## potassium tantalum iodide (KTaI6) (C2/m)
HSE06+D3 results
mean distance from the K site to its 6 nearest neighbours: 3.652 Å

## KAsH4 (C2)
DFT (PBEsol) results
mean distance from the K site to its 6 nearest neighbours: 2.743 Å